Relaxed structures from a DFT study of these cases:
- bis(cyclopentadienyl)dimethylhafnium adsorbed on a full inhibitor layer of aniline (bound by aniline → C6H6N* + ½ H2; 1.9 per nm²) on bare Ru(0001)
- the reaction [C6H6N]* + HfCp2Me2 → Me* + [C6H6N]Hf(C5H5)2Me* (HfCp2Me2 = bis(cyclopentadienyl)dimethylhafnium) at a full inhibitor layer of aniline (bound by aniline → C6H6N* + ½ H2; 1.9 per nm²) on bare Ru(0001)
- the reaction HfCp2Me2 → C12H15Hf* + H* (by C-H scission; HfCp2Me2 = bis(cyclopentadienyl)dimethylhafnium) at a full inhibitor layer of aniline (bound by aniline → C6H6N* + ½ H2; 1.9 per nm²) on bare Ru(0001)
- bis(cyclopentadienyl)dimethylhafnium adsorbed on a full inhibitor layer of aniline (bound by aniline → C6H6N* + ½ H2; 1.9 per nm²), less one molecule per cell, on bare Ru(0001)
- the reaction HfCp2Me2 → C12H15Hf* + H* (by C-H scission; HfCp2Me2 = bis(cyclopentadienyl)dimethylhafnium) at a full inhibitor layer of aniline (bound by aniline → C6H6N* + ½ H2; 1.9 per nm²), less one molecule per cell, on bare Ru(0001)
- the reaction [C6H6N]* + HfCp2Me2 → Me* + [C6H6N]Hf(C5H5)2Me* (HfCp2Me2 = bis(cyclopentadienyl)dimethylhafnium) at a full inhibitor layer of aniline (bound by aniline → C6H6N* + ½ H2; 1.9 per nm²), less one molecule per cell, on bare Ru(0001)

They can include metastable forms and reference structures, such as a clean host or a free molecule. Learned potentials proposed many of the starting structures, and made any amorphous part.

A slab (C24H28HfN2Ru100), relaxed in r2SCAN+rVV10 with the first 50 atoms held:
155
Lattice="13.485 0 0 -6.7425 11.6784 0 0 0 27.5" pbc="T T F"
Ru 0 1.557 6
Ru 2.697 1.557 6
Ru 5.394 1.557 6
Ru 8.091 1.557 6
Ru 10.788 1.557 6
Ru -1.349 3.893 6
Ru 1.348 3.893 6
Ru 4.045 3.893 6
Ru 6.742 3.893 6
Ru 9.439 3.893 6
Ru -2.697 6.229 6
Ru 0 6.229 6
Ru 2.697 6.229 6
Ru 5.394 6.229 6
Ru 8.091 6.229 6
Ru -4.046 8.564 6
Ru -1.349 8.564 6
Ru 1.348 8.564 6
Ru 4.045 8.564 6
Ru 6.742 8.564 6
Ru -5.394 10.9 6
Ru -2.697 10.9 6
Ru 0 10.9 6
Ru 2.697 10.9 6
Ru 5.394 10.9 6
Ru 1.348 0.779 8.126
Ru 4.045 0.779 8.126
Ru 6.742 0.779 8.126
Ru 9.439 0.779 8.126
Ru 12.136 0.779 8.126
Ru 0 3.114 8.126
Ru 2.697 3.114 8.126
Ru 5.394 3.114 8.126
Ru 8.091 3.114 8.126
Ru 10.788 3.114 8.126
Ru -1.349 5.45 8.126
Ru 1.348 5.45 8.126
Ru 4.045 5.45 8.126
Ru 6.742 5.45 8.126
Ru 9.439 5.45 8.126
Ru -2.697 7.786 8.126
Ru 0 7.786 8.126
Ru 2.697 7.786 8.126
Ru 5.394 7.786 8.126
Ru 8.091 7.786 8.126
Ru -4.046 10.121 8.126
Ru -1.349 10.121 8.126
Ru 1.348 10.121 8.126
Ru 4.045 10.121 8.126
Ru 6.742 10.121 8.126
Ru 2.693 1.561 10.25
Ru 10.793 1.551 10.241
Ru -1.339 3.895 10.245
Ru 4.052 3.892 10.246
Ru 9.443 3.896 10.249
Ru 5.389 6.229 10.224
Ru -1.349 8.556 10.249
Ru -5.392 10.905 10.246
Ru -2.696 10.902 10.227
Ru 2.7 10.912 10.248
Ru 5.401 10.911 10.248
Ru 0.001 1.562 10.258
Ru 5.393 1.551 10.265
Ru 8.093 1.55 10.259
Ru 1.353 3.899 10.252
Ru 6.743 3.884 10.257
Ru -2.694 6.233 10.254
Ru 0.007 6.227 10.26
Ru 2.701 6.234 10.253
Ru 8.088 6.237 10.265
Ru -4.04 8.562 10.264
Ru 1.351 8.566 10.256
Ru 4.041 8.566 10.255
Ru 6.748 8.562 10.254
Ru 0.001 10.908 10.256
Ru 1.347 0.803 12.303
Ru 4.029 0.827 12.329
Ru 0.068 3.138 12.297
Ru 2.656 3.134 12.282
Ru 5.407 3.114 12.298
Ru 8.091 3.117 12.269
Ru 10.796 3.14 12.304
Ru 1.32 5.442 12.299
Ru 4.028 5.434 12.346
Ru 6.771 5.417 12.318
Ru -1.333 5.484 12.301
Ru 9.48 5.456 12.283
Ru -2.667 7.726 12.31
Ru 0.034 7.753 12.295
Ru 2.653 7.822 12.313
Ru 5.388 7.823 12.312
Ru -4.053 10.127 12.322
Ru -1.317 10.085 12.321
Ru 1.382 10.079 12.281
Ru 4.037 10.116 12.271
Ru 6.741 10.142 12.279
Ru 6.755 0.791 12.354
Ru 9.461 0.774 12.401
Ru 12.162 0.764 12.373
Ru 8.108 7.79 12.358
C 2.952 0.058 14.422
C 9.577 1.784 14.425
C 11.94 1.986 14.418
C 5.467 4.822 14.433
C 4.269 6.967 14.434
C 6.763 6.959 14.438
C 5.51 7.692 14.448
C -2.644 9.566 14.43
C 10.147 0.43 14.488
C 11.627 0.568 14.514
N 6.625 0.671 14.511
C 4.207 0.751 14.465
C 10.696 2.753 14.469
C 4.227 5.538 14.502
C 6.729 5.511 14.467
N 7.928 7.666 14.493
C -1.365 10.219 14.472
C -3.868 10.304 14.474
C -1.3 11.669 14.45
H 7.366 0.001 14.728
H 2.059 0.624 14.696
H 8.561 2.024 14.721
H -0.589 2.41 14.699
H 5.469 3.765 14.71
H 8.695 7.039 14.745
H 3.363 7.51 14.708
H -2.677 8.508 14.696
H 10.628 3.773 14.829
H 4.248 1.751 14.883
H 3.347 5.049 14.904
H 7.6 4.991 14.856
H 5.536 8.689 14.877
H -0.512 9.678 14.871
H -4.755 9.811 14.854
H 2.903 11.237 14.892
H 5.548 11.505 14.936
H 8.908 4.183 16.487
Hf 10.693 1.586 16.662
H -0.002 1.502 16.837
H 7.558 1.873 16.774
H 4.806 10.555 16.814
H -0.462 3.195 17.015
C 9.101 3.423 17.23
C -0.737 2.172 17.301
H 3.12 10.596 17.32
C 8.387 2.207 17.385
C 4.068 11.143 17.372
C 10.111 3.47 18.216
H 10.837 4.257 18.346
H -0.607 2.101 18.385
H 4.374 11.126 18.425
C 8.955 1.512 18.476
H 8.644 0.548 18.844
C 10.022 2.286 18.982
H 10.677 2.008 19.793

A slab (C24H28HfN2Ru100), relaxed in r2SCAN+rVV10 with the first 50 atoms held:
155
Lattice="13.485 0 0 -6.7425 11.6784 0 0 0 27.5" pbc="T T F"
Ru 0 1.557 6
Ru 2.697 1.557 6
Ru 5.394 1.557 6
Ru 8.091 1.557 6
Ru 10.788 1.557 6
Ru -1.349 3.893 6
Ru 1.348 3.893 6
Ru 4.045 3.893 6
Ru 6.742 3.893 6
Ru 9.439 3.893 6
Ru -2.697 6.229 6
Ru 0 6.229 6
Ru 2.697 6.229 6
Ru 5.394 6.229 6
Ru 8.091 6.229 6
Ru -4.046 8.564 6
Ru -1.349 8.564 6
Ru 1.348 8.564 6
Ru 4.045 8.564 6
Ru 6.742 8.564 6
Ru -5.394 10.9 6
Ru -2.697 10.9 6
Ru 0 10.9 6
Ru 2.697 10.9 6
Ru 5.394 10.9 6
Ru 1.348 0.779 8.126
Ru 4.045 0.779 8.126
Ru 6.742 0.779 8.126
Ru 9.439 0.779 8.126
Ru 12.136 0.779 8.126
Ru 0 3.114 8.126
Ru 2.697 3.114 8.126
Ru 5.394 3.114 8.126
Ru 8.091 3.114 8.126
Ru 10.788 3.114 8.126
Ru -1.349 5.45 8.126
Ru 1.348 5.45 8.126
Ru 4.045 5.45 8.126
Ru 6.742 5.45 8.126
Ru 9.439 5.45 8.126
Ru -2.697 7.786 8.126
Ru 0 7.786 8.126
Ru 2.697 7.786 8.126
Ru 5.394 7.786 8.126
Ru 8.091 7.786 8.126
Ru -4.046 10.121 8.126
Ru -1.349 10.121 8.126
Ru 1.348 10.121 8.126
Ru 4.045 10.121 8.126
Ru 6.742 10.121 8.126
Ru 2.69 1.562 10.243
Ru 10.801 1.554 10.237
Ru -1.337 3.888 10.236
Ru 1.357 3.896 10.237
Ru 4.05 3.888 10.246
Ru 9.455 3.891 10.25
Ru 5.388 6.229 10.224
Ru 1.348 8.567 10.249
Ru 4.036 8.565 10.237
Ru 6.745 8.561 10.247
Ru -2.698 10.902 10.226
Ru 2.695 10.906 10.25
Ru 5.402 10.898 10.236
Ru -0.003 1.564 10.261
Ru 5.396 1.55 10.264
Ru 8.092 1.56 10.268
Ru 6.747 3.884 10.262
Ru -2.699 6.226 10.271
Ru 0.009 6.229 10.256
Ru 2.699 6.233 10.25
Ru 8.094 6.232 10.28
Ru -4.046 8.56 10.258
Ru -1.349 8.554 10.25
Ru -5.392 10.902 10.253
Ru -0.003 10.904 10.264
Ru 9.46 0.735 12.279
Ru 12.153 0.743 12.311
Ru 1.324 0.808 12.305
Ru 4.026 0.823 12.326
Ru 0.042 3.119 12.319
Ru 2.657 3.133 12.276
Ru 5.385 3.113 12.293
Ru 8.116 3.122 12.325
Ru 1.328 5.445 12.29
Ru 6.732 5.444 12.297
Ru 9.473 5.429 12.343
Ru -1.303 5.488 12.284
Ru -2.664 7.75 12.302
Ru 0.03 7.748 12.293
Ru 2.66 7.821 12.316
Ru 5.366 7.844 12.315
Ru -4.054 10.125 12.321
Ru -1.324 10.081 12.318
Ru 1.398 10.104 12.284
Ru 4.036 10.168 12.28
Ru 6.722 10.163 12.281
Ru 6.771 0.779 12.36
Ru 10.792 3.12 12.384
Ru 4.022 5.428 12.356
Ru 8.094 7.794 12.36
H 12.11 2.307 13.342
C 9.85 3.744 14.116
C 2.94 0.064 14.419
C 6.543 5.607 14.423
C 6.65 7.053 14.419
C 4.167 7.181 14.398
C 5.441 7.844 14.449
C -2.682 9.559 14.432
C -1.31 11.642 14.446
N 6.619 0.631 14.502
C 4.205 0.739 14.46
C 5.247 4.979 14.456
C 4.052 5.751 14.507
N 7.859 7.69 14.473
C -1.393 10.194 14.47
C -3.897 10.311 14.475
H 8.457 2.028 14.622
H 2.054 0.641 14.693
H -2.588 5.646 14.75
H 8.572 7.012 14.744
H 3.284 7.775 14.656
H -2.733 8.501 14.7
H 0.619 11.647 14.736
H 5.21 3.935 14.764
H 7.374 5.057 14.836
H 5.508 8.854 14.842
H -4.794 9.83 14.847
H 4.263 1.737 14.88
C 8.849 3.007 14.865
C 10.107 4.927 14.928
H 3.139 5.326 14.907
H -0.548 9.642 14.871
H 10.064 0.195 14.977
H 0.081 2.927 15.014
H -0.437 4.603 15.192
H 12.689 0.487 15.253
C -0.464 3.617 15.672
C 10.562 0.505 15.889
C 11.96 0.64 16.04
C 8.541 3.701 16.062
C 9.308 4.879 16.1
Hf 10.959 2.943 16.265
H 0.118 3.69 16.601
H 7.838 3.375 16.816
H 9.305 5.609 16.895
C 9.954 0.831 17.127
H 8.894 0.828 17.334
C 12.218 1.053 17.365
H -0.296 1.28 17.779
H -2.073 5.133 17.947
C 10.981 1.162 18.04
C -2.307 4.088 18.185
H -1.476 3.697 18.778
H 10.291 4.095 18.828
H 10.844 1.469 19.065

A slab (C24H28HfN2Ru100), relaxed in r2SCAN+rVV10 with the first 50 atoms held:
155
Lattice="13.485 0 0 -6.7425 11.6784 0 0 0 27.5" pbc="T T F"
Ru 0 1.557 6
Ru 2.697 1.557 6
Ru 5.394 1.557 6
Ru 8.091 1.557 6
Ru 10.788 1.557 6
Ru -1.349 3.893 6
Ru 1.348 3.893 6
Ru 4.045 3.893 6
Ru 6.742 3.893 6
Ru 9.439 3.893 6
Ru -2.697 6.229 6
Ru 0 6.229 6
Ru 2.697 6.229 6
Ru 5.394 6.229 6
Ru 8.091 6.229 6
Ru -4.046 8.564 6
Ru -1.349 8.564 6
Ru 1.348 8.564 6
Ru 4.045 8.564 6
Ru 6.742 8.564 6
Ru -5.394 10.9 6
Ru -2.697 10.9 6
Ru 0 10.9 6
Ru 2.697 10.9 6
Ru 5.394 10.9 6
Ru 1.348 0.779 8.126
Ru 4.045 0.779 8.126
Ru 6.742 0.779 8.126
Ru 9.439 0.779 8.126
Ru 12.136 0.779 8.126
Ru 0 3.114 8.126
Ru 2.697 3.114 8.126
Ru 5.394 3.114 8.126
Ru 8.091 3.114 8.126
Ru 10.788 3.114 8.126
Ru -1.349 5.45 8.126
Ru 1.348 5.45 8.126
Ru 4.045 5.45 8.126
Ru 6.742 5.45 8.126
Ru 9.439 5.45 8.126
Ru -2.697 7.786 8.126
Ru 0 7.786 8.126
Ru 2.697 7.786 8.126
Ru 5.394 7.786 8.126
Ru 8.091 7.786 8.126
Ru -4.046 10.121 8.126
Ru -1.349 10.121 8.126
Ru 1.348 10.121 8.126
Ru 4.045 10.121 8.126
Ru 6.742 10.121 8.126
Ru 2.686 1.564 10.242
Ru 10.801 1.551 10.227
Ru -1.337 3.888 10.232
Ru 1.354 3.895 10.246
Ru 5.391 6.228 10.225
Ru -1.351 8.556 10.249
Ru 1.348 8.567 10.249
Ru 4.038 8.557 10.234
Ru 6.747 8.559 10.246
Ru -2.699 10.903 10.225
Ru 0.003 1.563 10.261
Ru 5.394 1.551 10.266
Ru 8.086 1.559 10.263
Ru 4.05 3.888 10.252
Ru 6.744 3.883 10.262
Ru 9.454 3.889 10.254
Ru -2.698 6.233 10.267
Ru 0.01 6.229 10.25
Ru 2.7 6.235 10.256
Ru 8.092 6.233 10.28
Ru -4.046 8.56 10.259
Ru -5.391 10.905 10.256
Ru -0.004 10.904 10.263
Ru 2.694 10.907 10.256
Ru 5.402 10.903 10.254
Ru 9.447 0.75 12.291
Ru 12.157 0.748 12.307
Ru 1.327 0.795 12.303
Ru 4.022 0.826 12.332
Ru 0.009 3.121 12.348
Ru 2.67 3.136 12.275
Ru 5.383 3.113 12.296
Ru 8.118 3.118 12.315
Ru 10.78 3.128 12.312
Ru 6.745 5.433 12.309
Ru 9.472 5.43 12.332
Ru -1.31 5.495 12.268
Ru 1.341 5.459 12.287
Ru 0.029 7.749 12.294
Ru -2.662 7.753 12.3
Ru 2.65 7.82 12.311
Ru 5.377 7.834 12.314
Ru -4.053 10.128 12.321
Ru -1.324 10.084 12.319
Ru 1.385 10.095 12.285
Ru 4.036 10.139 12.3
Ru 6.733 10.152 12.282
Ru 6.767 0.784 12.358
Ru 4.024 5.435 12.351
Ru 8.098 7.794 12.36
H 4.044 11.657 13.379
C 9.954 3.732 14.11
H -0.55 2.441 14.166
C 2.95 0.068 14.426
C 5.362 4.917 14.446
C 6.64 5.575 14.447
C 6.709 7.022 14.428
C 4.221 7.091 14.411
C 5.479 7.785 14.447
C -2.666 9.566 14.43
C -1.301 11.655 14.447
C 4.212 0.747 14.466
N 6.626 0.651 14.501
H -0.355 4.261 14.548
C 4.143 5.66 14.502
N 7.898 7.69 14.483
C -1.378 10.206 14.47
C -3.883 10.315 14.474
H 2.061 0.64 14.7
H 8.589 2.019 14.68
H 5.347 3.865 14.736
H -2.458 5.642 14.685
H 8.632 7.031 14.747
H 3.326 7.66 14.674
H -2.713 8.509 14.699
H 0.63 11.67 14.73
H 4.269 1.747 14.882
C 9.011 2.987 14.923
C -0.355 3.236 14.941
C 10.255 4.912 14.909
H 7.488 5.041 14.85
H 3.248 5.205 14.912
H 5.523 8.792 14.851
H -0.531 9.657 14.87
H -4.777 9.829 14.85
H 12.595 0.205 15.279
H 0.6 3.018 15.425
H 9.943 0.12 15.504
C 12.027 0.55 16.135
Hf 11.211 2.934 16.122
C 8.772 3.679 16.138
C 9.536 4.859 16.132
C 10.619 0.519 16.246
H 8.113 3.351 16.929
H 9.588 5.586 16.929
H -1.35 5.331 17.241
C 12.545 1.147 17.306
C 10.267 1.092 17.495
H 0.101 1.348 17.508
C -1.526 4.348 17.695
H 9.265 1.2 17.882
H -0.569 3.992 18.091
C 11.46 1.473 18.151
H -2.189 4.506 18.553
H 11.531 1.95 19.115

A slab (C24H28HfN2Ru100), relaxed in r2SCAN+rVV10 with the first 50 atoms held:
155
Lattice="13.485 0 0 -6.7425 11.6784 0 0 0 27.5" pbc="T T F"
Ru 0 1.557 6
Ru 2.697 1.557 6
Ru 5.394 1.557 6
Ru 8.091 1.557 6
Ru 10.788 1.557 6
Ru -1.349 3.893 6
Ru 1.348 3.893 6
Ru 4.045 3.893 6
Ru 6.742 3.893 6
Ru 9.439 3.893 6
Ru -2.697 6.229 6
Ru 0 6.229 6
Ru 2.697 6.229 6
Ru 5.394 6.229 6
Ru 8.091 6.229 6
Ru -4.046 8.564 6
Ru -1.349 8.564 6
Ru 1.348 8.564 6
Ru 4.045 8.564 6
Ru 6.742 8.564 6
Ru -5.394 10.9 6
Ru -2.697 10.9 6
Ru 0 10.9 6
Ru 2.697 10.9 6
Ru 5.394 10.9 6
Ru 1.348 0.779 8.126
Ru 4.045 0.779 8.126
Ru 6.742 0.779 8.126
Ru 9.439 0.779 8.126
Ru 12.136 0.779 8.126
Ru 0 3.114 8.126
Ru 2.697 3.114 8.126
Ru 5.394 3.114 8.126
Ru 8.091 3.114 8.126
Ru 10.788 3.114 8.126
Ru -1.349 5.45 8.126
Ru 1.348 5.45 8.126
Ru 4.045 5.45 8.126
Ru 6.742 5.45 8.126
Ru 9.439 5.45 8.126
Ru -2.697 7.786 8.126
Ru 0 7.786 8.126
Ru 2.697 7.786 8.126
Ru 5.394 7.786 8.126
Ru 8.091 7.786 8.126
Ru -4.046 10.121 8.126
Ru -1.349 10.121 8.126
Ru 1.348 10.121 8.126
Ru 4.045 10.121 8.126
Ru 6.742 10.121 8.126
Ru -1.344 3.888 10.246
Ru 1.355 3.894 10.243
Ru 4.05 3.884 10.239
Ru 9.447 3.89 10.227
Ru 2.699 6.229 10.246
Ru 5.388 6.229 10.229
Ru 1.349 8.562 10.241
Ru 4.037 8.563 10.235
Ru 6.747 8.561 10.245
Ru -2.699 10.909 10.232
Ru 2.699 10.907 10.238
Ru 5.404 10.903 10.244
Ru 5.399 1.545 10.283
Ru 0.002 1.561 10.255
Ru 2.698 1.556 10.252
Ru 8.088 1.556 10.271
Ru 10.798 1.559 10.251
Ru 6.739 3.885 10.256
Ru -2.695 6.229 10.261
Ru 0.009 6.224 10.256
Ru 8.088 6.23 10.267
Ru -4.045 8.559 10.258
Ru -1.349 8.554 10.253
Ru -5.391 10.904 10.255
Ru 0.003 10.906 10.256
Ru 9.465 0.743 12.283
Ru 1.316 0.821 12.308
Ru 12.156 0.767 12.296
Ru 0.014 3.116 12.301
Ru 2.664 3.137 12.283
Ru 5.386 3.115 12.29
Ru 8.113 3.116 12.326
Ru 10.806 3.108 12.341
Ru 1.329 5.432 12.296
Ru 6.731 5.44 12.309
Ru 9.474 5.416 12.327
Ru -1.309 5.472 12.294
Ru -2.676 7.734 12.302
Ru 0.029 7.751 12.292
Ru 2.669 7.815 12.311
Ru 5.362 7.851 12.327
Ru -4.052 10.113 12.335
Ru -1.322 10.083 12.298
Ru 1.402 10.09 12.271
Ru 4.039 10.178 12.275
Ru 6.726 10.162 12.282
Ru 4.038 0.806 12.37
Ru 6.801 0.78 12.381
Ru 4.039 5.419 12.379
Ru 8.099 7.779 12.359
C 9.49 3.848 14.008
H 8.575 3.311 14.374
H 9.473 4.876 14.44
C 6.448 5.622 14.446
C 6.662 7.061 14.433
C 4.192 7.408 14.394
C -2.883 9.52 14.392
C -1.53 10.028 14.444
H 0.618 11.143 14.432
C 2.981 0.138 14.455
C 4.311 0.672 14.519
H 10.364 3.334 14.471
C 5.081 5.121 14.483
C 3.962 5.989 14.502
N 7.903 7.632 14.484
C 5.52 7.947 14.456
C -4.003 10.396 14.486
C -1.308 11.444 14.505
N 6.74 0.235 14.717
H 2.159 0.797 14.735
H 8.589 6.92 14.734
H 3.369 8.069 14.667
H -3.031 8.475 14.669
H 4.911 4.111 14.833
H 5.682 8.955 14.823
H 10.097 0.758 14.851
H 4.465 1.68 14.878
H 7.211 5.034 14.946
H 3.012 5.644 14.893
H -0.761 9.381 14.853
H -4.94 10.007 14.865
H 2.332 9.989 15.137
H 6.343 3.016 15.369
C 9.835 0.291 15.798
C 2.562 10.665 15.954
C 6.5 2.794 16.413
Hf 7.535 0.586 16.729
H 8.585 3.509 16.716
H 4.626 1.755 17.032
C 10 0.85 17.082
C 7.713 3.008 17.107
H -0.348 9.721 17.177
H 10.395 1.83 17.298
C 5.618 2.103 17.272
C 2.395 10.421 17.334
H -1.566 10.949 17.531
C -0.509 10.69 17.659
H 2.005 9.52 17.779
C 2.814 11.577 18.034
C 7.572 2.452 18.405
C 6.283 1.892 18.502
H -0.344 10.539 18.731
H 9.547 0.027 19.107
H 8.325 2.455 19.178
H 5.877 1.374 19.356

A slab (C24H28HfN2Ru100), relaxed in r2SCAN+rVV10 with the first 50 atoms held:
155
Lattice="13.485 0 0 -6.7425 11.6784 0 0 0 27.5" pbc="T T F"
Ru 0 1.557 6
Ru 2.697 1.557 6
Ru 5.394 1.557 6
Ru 8.091 1.557 6
Ru 10.788 1.557 6
Ru -1.349 3.893 6
Ru 1.348 3.893 6
Ru 4.045 3.893 6
Ru 6.742 3.893 6
Ru 9.439 3.893 6
Ru -2.697 6.229 6
Ru 0 6.229 6
Ru 2.697 6.229 6
Ru 5.394 6.229 6
Ru 8.091 6.229 6
Ru -4.046 8.564 6
Ru -1.349 8.564 6
Ru 1.348 8.564 6
Ru 4.045 8.564 6
Ru 6.742 8.564 6
Ru -5.394 10.9 6
Ru -2.697 10.9 6
Ru 0 10.9 6
Ru 2.697 10.9 6
Ru 5.394 10.9 6
Ru 1.348 0.779 8.126
Ru 4.045 0.779 8.126
Ru 6.742 0.779 8.126
Ru 9.439 0.779 8.126
Ru 12.136 0.779 8.126
Ru 0 3.114 8.126
Ru 2.697 3.114 8.126
Ru 5.394 3.114 8.126
Ru 8.091 3.114 8.126
Ru 10.788 3.114 8.126
Ru -1.349 5.45 8.126
Ru 1.348 5.45 8.126
Ru 4.045 5.45 8.126
Ru 6.742 5.45 8.126
Ru 9.439 5.45 8.126
Ru -2.697 7.786 8.126
Ru 0 7.786 8.126
Ru 2.697 7.786 8.126
Ru 5.394 7.786 8.126
Ru 8.091 7.786 8.126
Ru -4.046 10.121 8.126
Ru -1.349 10.121 8.126
Ru 1.348 10.121 8.126
Ru 4.045 10.121 8.126
Ru 6.742 10.121 8.126
Ru -1.343 3.888 10.247
Ru 1.355 3.894 10.244
Ru 4.051 3.884 10.239
Ru 9.448 3.891 10.225
Ru 2.7 6.229 10.248
Ru 5.388 6.227 10.227
Ru 1.349 8.562 10.241
Ru 4.037 8.563 10.236
Ru 6.746 8.561 10.245
Ru -2.7 10.908 10.231
Ru 2.699 10.908 10.24
Ru 5.403 10.903 10.245
Ru 5.399 1.545 10.282
Ru 0.002 1.561 10.255
Ru 2.696 1.556 10.252
Ru 8.089 1.556 10.271
Ru 10.797 1.558 10.251
Ru 6.739 3.885 10.256
Ru -2.695 6.229 10.261
Ru 0.01 6.224 10.256
Ru 8.088 6.229 10.267
Ru -4.045 8.559 10.258
Ru -1.348 8.554 10.251
Ru -5.391 10.903 10.254
Ru 0.004 10.906 10.255
Ru 9.464 0.743 12.286
Ru 1.316 0.82 12.31
Ru 12.154 0.767 12.299
Ru 0.015 3.116 12.301
Ru 2.663 3.137 12.283
Ru 5.386 3.115 12.292
Ru 8.114 3.116 12.324
Ru 10.808 3.106 12.34
Ru 1.328 5.433 12.297
Ru 6.733 5.439 12.309
Ru 9.476 5.417 12.326
Ru -1.309 5.473 12.294
Ru -2.676 7.734 12.301
Ru 0.028 7.752 12.293
Ru 2.668 7.816 12.312
Ru 5.362 7.851 12.324
Ru -4.051 10.109 12.336
Ru -1.325 10.084 12.292
Ru 1.402 10.089 12.272
Ru 4.038 10.179 12.278
Ru 6.725 10.162 12.282
Ru 4.036 0.808 12.366
Ru 6.799 0.78 12.38
Ru 4.038 5.418 12.375
Ru 8.098 7.78 12.356
C 9.5 3.855 14
H 8.586 3.316 14.36
H 9.487 4.876 14.446
C 6.466 5.624 14.446
C 6.662 7.064 14.431
C 4.189 7.377 14.389
C -2.926 9.522 14.396
C -1.568 10.022 14.433
H 0.585 11.137 14.416
C 2.95 0.144 14.452
C 4.283 0.671 14.514
H 10.373 3.328 14.454
C 5.108 5.104 14.488
C 3.977 5.956 14.505
N 7.899 7.644 14.481
C 5.509 7.935 14.452
C -4.039 10.404 14.49
C -1.342 11.438 14.49
N 6.708 0.228 14.704
H 2.13 0.806 14.731
H 8.589 6.937 14.734
H 3.359 8.032 14.659
H -3.079 8.481 14.682
H 4.959 4.088 14.835
H 5.657 8.944 14.822
H -0.802 9.375 14.848
H 9.989 0.158 14.948
H 4.446 1.676 14.88
H 7.241 5.047 14.941
H 3.03 5.6 14.892
H -4.983 10.021 14.858
H 6.54 3.025 15.292
H 1.856 9.593 15.377
C 2.91 11.478 15.917
C 2.181 10.284 16.146
C 6.666 2.822 16.345
H 8.828 3.265 16.643
Hf 7.404 0.508 16.765
H 4.667 2.074 16.986
C 7.895 2.898 17.043
C 9.873 0.419 17.165
C 5.697 2.291 17.22
H -0.858 9.85 17.233
H 10.409 1.343 17.324
C 1.952 10.169 17.535
H -1.901 11.253 17.477
C -0.899 10.852 17.669
H 1.418 9.372 18.027
C 2.529 11.296 18.166
C 7.674 2.423 18.361
C 6.322 2.043 18.466
H -0.81 10.729 18.754
H 8.415 2.359 19.142
H 2.52 11.499 19.227
H 5.844 1.62 19.336
